Simulation summary

Formula & Symmetry & System & Method & Remark & Result \\
\hline
Co atom inserted into amorphous Sc2O3 & - & charge 0, mean over cells' lowest sites & r²SCAN & not checked against measurements; a learned potential made the glass & solution energy relative to bulk Co 2.20 eV; solution energy referenced to the isolated Co atom -2.42 eV \\
a-Y2Si2O7 & - & one Kr atom, at one cell's lowest site, centred 2.58 Å from the nearest atom of the undisturbed glass, closest contact Kr to O 2.79 Å & r2SCAN+rVV10 & not checked against measurements; a learned potential made the glass & gas insertion energy E_ins (w.r.t. the free gas, negative for binding) 0.57 eV; ZPE correction to E_sol 0.02 eV \\
Ta4N5 & I4/m & B trapped at a vacancy of Ta, B next to 3 N, including the vacancy's formation, B taken from B2H6 with release of H2, removed Ta referred to the pure element & r²SCAN & not checked against measurements & dissolution energy neglecting zero-point vibrations 2.90 eV; ZPE-corrected solution energy 2.59 eV \\
hexagonal molybdenum phosphide & #187 & chromium at the molybdenum position (Cr_Mo), rich limits set by the pure elements or spontaneous vacancies, ignoring other compounds & r²SCAN & not checked against measurements & solution energy of Cr under Mo-rich conditions, relative to bulk Cr 0.88 eV; solution energy of Cr under P-rich conditions, relative to bulk Cr -0.53 eV \\
an extra Pt atom in amorphous Al2O3 & - & charge -1, Fermi level at mid-gap, mean over cells' lowest sites & PBEsol on r2SCAN geometries & not checked against measurements; a learned potential made the glass & solution energy relative to bulk Pt 4.17 eV; solution energy referenced to the isolated Pt atom -2.24 eV \\
Ag atom inserted into amorphous AlN & - & charge 0, mean over cells' lowest sites & r2SCAN+rVV10 on r2SCAN geometries & not checked against measurements; a learned potential made the glass; the glass settled further in some cells; charge or spin leaves the guest in some cells & solution energy relative to bulk Ag 2.32 eV; solution energy referenced to the isolated Ag atom -0.85 eV \\
cubic cobalt disilicide & #225 & interstitial beryllium atom (Be_i) & r²SCAN & not checked against measurements & solution energy of Be relative to bulk Be 0.66 eV \\
orthorhombic dimolybdenum carbide & #60 & iridium at the molybdenum position (Ir_Mo), rich limits set by the pure elements or spontaneous vacancies, ignoring other compounds & RPBE on r2SCAN geometries & not checked against measurements & solution energy of Ir under Mo-rich conditions, relative to bulk Ir 1.19 eV; solution energy of Ir under C-rich conditions, relative to bulk Ir 0.91 eV \\